DFT results

When CoPTe (space group Pca21) is calculated with r2SCAN meta-GGA, the unit-cell edge length a is 5.836 Å, the b-axis length is 5.860 Å, the c-axis length is 5.841 Å, the crystal density is 7.232 g/cm3, the mean nearest-neighbour distance is 2.358 Å and the minimum interatomic distance is 2.288 Å. We ran r2SCAN+D3(BJ) on In2Se5 (space group Cc) and found that its volume per atom is 28 Å³/atom. We ran DFT (PBEsol) on TiWAl6 (space group C2/m) and found that its average DOS within approximately ±0.4 eV of the Fermi level is 0.307 states/eV per atom. When ZrRhCuSi2 (space group I-4m2) is calculated with DFT (PBEsol), the average DOS within approximately ±0.4 eV of the Fermi level is 0.479 states/eV per atom. When a (101)-oriented PdTl2 surface (space group I4/mcm) (4.4 Å film) is calculated with DFT (PBEsol), the average DOS within approximately ±0.2 eV of the Fermi level is 0.485 states/eV per atom. We ran r2SCAN+D4 on a (11-20)-oriented BaMgAu2Al2 surface (space group P-3m1) (4.5 Å film) and found that its average DOS within approximately ±0.2 eV of the Fermi level is 0.551 states/eV per atom. We ran MACE-MPA-0 (machine-learned potential) on BaIrPdO6 (space group P312) and found that its heat of formation is -1.3 eV atom⁻¹. When a (110)-oriented MgZrPdAg surface (space group F-43m) (9.3 Å film) is calculated with r2SCAN meta-GGA, the mean nearest-neighbour distance is 2.672 Å, the extent of the slab's atomic coordinates along the surface normal is 8.168 Å and the minimum interatomic distance is 2.544 Å.